First-principles data

## cubic RuTi in Pm-3m, #221, F interstitial, lowest-energy site, F coordinated by 2 Ru and 4 Ti
DFT (r2SCAN) results
smallest ħω of the three localized F modes in a rigid host lattice: 15 meV
F vibrational energy ħω (middle of three modes, frozen host lattice): 15 meV
energy of the highest of the three local vibrational modes of F in a frozen host lattice: 87 meV

## hexagonal MoP in P-6m2, #187, F bound to the Mo vacancy, 2 Mo and 4 P around the fluorine atom
DFT (r2SCAN) results
smallest ħω of the three localized F modes in a rigid host lattice: 36 meV
F vibrational energy ħω (middle of three modes, frozen host lattice): 38 meV
energy of the highest of the three local vibrational modes of F in a frozen host lattice: 55 meV